- GaGeSe in No. 166, temperature: 300, carriers: electrons, doping: 19: AMSET in r2SCAN with spin-orbit coupling AMSET-calculated electron mobility μe at 300 K 1027 cm²/Vs, Seebeck coefficient calculated with AMSET at 300 K and an electron concentration of 10¹⁹ cm⁻³ -95 μV K⁻¹, AMSET power factor at 300 K and optimal electron doping 8.8 μW/(cm K²)